DFT results

## Sn₄SF₆ (space group R3, rhombohedral)
DD-r2SCANH with spin-orbit coupling results
DD-r2SCANH minimum direct gap minus fundamental gap: 0.23 eV

## (CO₂)₂(SO₃) (space group P2₁, monoclinic)
DD-r2SCANH results
DD-r2SCANH minimum direct gap minus fundamental gap: 0.20 eV

## GaAlSb2 (space group I-42d)
DD-r2SCANH with spin-orbit coupling results
DD-r2SCANH minimum direct gap minus fundamental gap: 0.19 eV

## Al₃NbO₄(PO₄)₂ (space group C2, monoclinic)
DD-r2SCANH with spin-orbit coupling results
DD-r2SCANH minimum direct gap minus fundamental gap: 0.02 eV

## LaCu3Ga2Rh2O12 (space group Pn-3)
DD-r2SCANH with spin-orbit coupling results
DD-r2SCANH minimum direct gap minus fundamental gap: 0.08 eV

## YZnF5 (space group C2/c)
DD-r2SCANH with spin-orbit coupling results
DD-r2SCANH minimum direct gap minus fundamental gap: 0.00 eV

## Sr2ScInO4F2 (space group P21/c)
DD-r2SCANH with spin-orbit coupling results
DD-r2SCANH minimum direct gap minus fundamental gap: 0.10 eV

## ordered Li₄Ba₁.₅Ca₁.₅Si₂N₆ (space group C2, monoclinic)
DD-r2SCANH with spin-orbit coupling results
DD-r2SCANH minimum direct gap minus fundamental gap: 0.03 eV

## B₃ON₂F (space group Cc, monoclinic)
DD-r2SCANH results
DD-r2SCANH minimum direct gap minus fundamental gap: 0.00 eV

## Be₂SiC₂ (space group P4₂/nmc, tetragonal)
DD-r2SCANH results
DD-r2SCANH minimum direct gap minus fundamental gap: 0.21 eV

## LiPa₂TaO₈ (space group P-42m, tetragonal)
DD-r2SCANH with spin-orbit coupling results
DD-r2SCANH minimum direct gap minus fundamental gap: 0.05 eV

## Rb₃Li₃Zn₃TeS₅ (space group Imm2, orthorhombic)
DD-r2SCANH with spin-orbit coupling results
DD-r2SCANH minimum direct gap minus fundamental gap: 0.00 eV